Computed values

La2Cu4GaSn3 (P-4m2, #115); r2SCAN; field gradient Vzz (La) 5.03 ×10²¹ V/m²; field gradient's asymmetry (La) 0.33; quadrupole coupling size (La) 25.1 MHz; highest NQR line (La) 5.31 MHz; field gradient Vzz (Ga) -7.34 ×10²¹ V/m²; field gradient's asymmetry (Ga) 0.00
Cs3NiCl7 (P4/mbm, #127); r2SCAN+U+rVV10; field gradient Vzz (Ni) -2.52 ×10²¹ V/m²; field gradient's asymmetry (Ni) 0.04; quadrupole coupling size (Ni) 9.87 MHz; highest NQR line (Ni) 4.94 MHz
Mn3Co (Immm, #71); r2SCAN; field gradient Vzz (Co) 1.49 ×10²¹ V/m²; field gradient's asymmetry (Co) 0.88; quadrupole coupling size (Co) 15.1 MHz; highest NQR line (Co) 2.98 MHz
SrZn3 (Pnma, #62); r2SCAN; field gradient Vzz (Sr) 1.44 ×10²¹ V/m²; field gradient's asymmetry (Sr) 0.84; quadrupole coupling size (Sr) 10.6 MHz; highest NQR line (Sr) 1.66 MHz
Sr2UNpS6 (P21/c); r2SCAN+rVV10; field gradient Vzz (Sr) -3.76 ×10²¹ V/m²; field gradient's asymmetry (Sr) 0.52; quadrupole coupling size (Sr) 27.7 MHz; highest NQR line (Sr) 4.52 MHz
Sc3SbTe2 (Immm, #71); r2SCAN+rVV10; field gradient Vzz (Sb) 3.19 ×10²¹ V/m²; field gradient's asymmetry (Sb) 0.27; quadrupole coupling size (Sb) 41.9 MHz; highest NQR line (Sb) 12.4 MHz; field gradient Vzz (Te) -2.11 ×10²¹ V/m²; field gradient's asymmetry (Te) 0.20
Ba2Ag2Ga (C2/m, #12); r2SCAN; field gradient Vzz (Ga) 2.93 ×10²¹ V/m²; field gradient's asymmetry (Ga) 0.91; quadrupole coupling size (Ga) 12.1 MHz; highest NQR line (Ga) 6.86 MHz
Sc4RuIr (P4/mmm, #123); r2SCAN; field gradient Vzz (Ru) 10.8 ×10²¹ V/m²; field gradient's asymmetry (Ru) 0.00; quadrupole coupling size (Ru) 120 MHz; highest NQR line (Ru) 35.9 MHz
ZrPdAu2 (Pmmn, #59); r2SCAN; field gradient Vzz (Zr) 3.02 ×10²¹ V/m²; field gradient's asymmetry (Zr) 0.85; quadrupole coupling size (Zr) 12.8 MHz; highest NQR line (Zr) 3.48 MHz; field gradient Vzz (Pd) 7.50 ×10²¹ V/m²; field gradient's asymmetry (Pd) 0.88
Ti5Ge2Bi (I4/mcm, #140); r2SCAN; field gradient Vzz (Ge) 8.16 ×10²¹ V/m²; field gradient's asymmetry (Ge) 0.28; quadrupole coupling size (Ge) 38.7 MHz; highest NQR line (Ge) 6.41 MHz; field gradient Vzz (Bi) 14.5 ×10²¹ V/m²; field gradient's asymmetry (Bi) 0.00
LaZn3P3 (P63/m); r2SCAN; field gradient Vzz (La) -12.3 ×10²¹ V/m²; field gradient's asymmetry (La) 0.00; quadrupole coupling size (La) 61.5 MHz; highest NQR line (La) 13.2 MHz; field gradient Vzz (Zn) 11.8 ×10²¹ V/m²; field gradient's asymmetry (Zn) 0.10
Ba2Pd6AlP (R-3m, #166); r2SCAN; field gradient Vzz (Ba) -4.35 ×10²¹ V/m²; field gradient's asymmetry (Ba) 0.00; quadrupole coupling size (Ba) 24.8 MHz; highest NQR line (Ba) 12.4 MHz; field gradient Vzz (Al) -5.67 ×10²¹ V/m²; field gradient's asymmetry (Al) 0.00
Mg2Pd5Cu (Pbam); r2SCAN; field gradient Vzz (Mg) -0.22 ×10²¹ V/m²; field gradient's asymmetry (Mg) 0.85; quadrupole coupling size (Mg) 1.07 MHz; highest NQR line (Mg) 0.290 MHz; field gradient Vzz (Cu) 0.49 ×10²¹ V/m²; field gradient's asymmetry (Cu) 0.97
MnZrF6 (R-3, #148); r2SCAN+U; field gradient Vzz (Mn) -0.155 ×10²¹ V/m²; field gradient's asymmetry (Mn) 0.00; quadrupole coupling size (Mn) 1.24 MHz; highest NQR line (Mn) 0.372 MHz; field gradient Vzz (Zr) -0.27 ×10²¹ V/m²; field gradient's asymmetry (Zr) 0.00
Rh3InSnSe2 (R-3m, #166); r2SCAN; field gradient Vzz (Rh) 2.16 ×10²¹ V/m²; field gradient's asymmetry (Rh) 0.86; field gradient Vzz (In) 18.3 ×10²¹ V/m²; field gradient's asymmetry (In) 0.00; quadrupole coupling size (In) 341 MHz; highest NQR line (In) 56.9 MHz
CuZn3Ga (Cmcm, #63); r2SCAN; field gradient Vzz (Cu) 1.16 ×10²¹ V/m²; field gradient's asymmetry (Cu) 0.78; quadrupole coupling size (Cu) 6.15 MHz; highest NQR line (Cu) 3.37 MHz; field gradient Vzz (Ga) 6.31 ×10²¹ V/m²; field gradient's asymmetry (Ga) 0.66